Calculated properties

Measurements on Au5Ba (P6/mmm) find a = 5.69, c = 4.54 Å (CaZn5 type). DFT (r2SCAN) predicts that hexagonal Au5Ba (P6/mmm) has a lattice constant a of 5.817 Å, a lattice constant c of 4.558 Å, a density of 13.95 g/cm³ and a mean distance to the nearest neighbour of 2.919 Å.

DFT (r2SCAN) predicts that orthorhombic Cu3ScO6 (Cmmm) has a lattice constant a of 6.720 Å, a lattice constant b of 9.577 Å, a lattice constant c of 3.172 Å, a density of 5.394 g/cm³, a mean distance to the nearest neighbour of 1.895 Å and a shortest distance from Cu to its first shell of neighbours of 1.816 Å.

DFT (r2SCAN) gives Mn2SeTe (Pmmn) (+3% biaxial strain in the (001) plane) (remark: not the ground state) a lattice constant a of 4.113 Å, a lattice constant b of 5.878 Å, a lattice constant c of 7.879 Å, a density of 5.517 g/cm³, a mean distance to the nearest neighbour of 2.792 Å and a shortest distance from Mn to its first shell of neighbours of 2.738 Å.

DFT (r2SCAN) predicts that orthorhombic HgCdSSe (Ima2) has a lattice constant a of 8.539 Å, a lattice constant b of 8.529 Å, a lattice constant c of 12.08 Å, a density of 6.401 g/cm³, a mean distance to the nearest neighbour of 2.588 Å and a shortest distance from Hg to its first shell of neighbours of 2.582 Å.

r²SCAN+D3(BJ) predicts that triclinic SnHfSe4 (P-1) has a lattice constant a of 3.777 Å, a lattice constant b of 6.634 Å, a lattice constant c of 6.644 Å, a density of 6.454 g/cm³ and a mean distance to the nearest neighbour of 2.678 Å.

hybrid DFT (HSE06) predicts that tetragonal Cr2CaSrO8 (I-4m2) has a lattice constant a of 7.423 Å, a lattice constant c of 6.385 Å, a density of 3.395 g/cm³ and a mean distance to the nearest neighbour of 1.771 Å.

DFT (r2SCAN) predicts that monoclinic Al3Cu2CoTaScLi (Pm) (+0.8% isotropic strain within the (001) plane) has a lattice constant a of 6.287 Å, a lattice constant b of 3.870 Å, a lattice constant c of 6.314 Å, a density of 6.088 g/cm³, a mean distance to the nearest neighbour of 2.479 Å and a shortest distance from Li to its first shell of neighbours of 2.650 Å.

hybrid DFT (HSE06) gives rhombohedral Ga4In3P4As3 (R3m) (-3% isotropic strain within the (0001) plane) a lattice constant a of 3.949 Å, a density of 5.053 g/cm³ and a mean distance to the nearest neighbour of 2.428 Å.

In the lab, Nb5Ge3 (W5Si3 type, I4/mcm) at ambient pressure shows a density of 8.55 g/cm³ (X-ray density). In the lab, Nb5Ge3 (α, Mo5Si3 type, I4/mcm) at ambient pressure shows a = 10.148, c = 5.152 Å. DFT (r2SCAN) predicts that tetragonal Nb5Ge3 (I4/mcm) (P = 5 GPa) has a lattice constant a of 6.634 Å, a lattice constant c of 11.92 Å, a density of 8.641 g/cm³, a mean distance to the nearest neighbour of 2.609 Å, a shortest distance from Ge to its first shell of neighbours of 2.518 Å and a longest distance from Ge to its first shell of neighbours of 2.980 Å.

DFT (r2SCAN) predicts that monoclinic RuSr3O6 (C2/m) (uniaxial strain ε = -0.5% along [100]) has a lattice constant a of 9.959 Å, a lattice constant b of 5.876 Å, a lattice constant c of 5.994 Å, a density of 5.204 g/cm³, a mean distance to the nearest neighbour of 2.090 Å and a shortest distance from Sr to its first shell of neighbours of 2.401 Å.

DFT (r2SCAN) gives YIrAgAl5 (C2/m) (-2% uniaxial strain along [010]) a lattice constant a of 8.536 Å, a lattice constant b of 9.491 Å, a lattice constant c of 8.078 Å, a density of 6.036 g/cm³, a mean distance to the nearest neighbour of 2.557 Å and a shortest distance from Ag to its first shell of neighbours of 2.507 Å.

HSE06+D3 gives triclinic C6F8O4 (P-1) (P = 3 GPa) a lattice constant a of 4.273 Å, a lattice constant b of 4.906 Å, a lattice constant c of 9.382 Å, a density of 2.530 g/cm³ and a mean distance to the nearest neighbour of 1.299 Å.